Task: estimate the r2SCAN result for Hf2NiC in Cmcm.
Answer: average interband ε₂ between 800 and 2500 nm 19

Task: estimate the r2SCAN+rVV10 result for NpAg₂SrCl₈ in P-1.
Answer: effective electron mass at 6° to the c direction 12 m0

Task: estimate the r2SCAN result for In₂Mg₅Si₂ in Cmce.
Answer: CIE L* 84, CIE 1976 a* coordinate 2, colour coordinate b* -4 and C* value in CIELAB color space 5

Task: estimate the r2SCAN result for IrRh₆Fe in Fm-3m.
Answer: ratio of absorption cross-section to particle volume for a small sphere suspended in water at wavelengths of 400 to 700 nm 7.2 μm²/μm³ and ratio of absorption cross-section to particle volume for a small sphere suspended in water at wavelengths of 700 to 1350 nm 1.7 μm²/μm³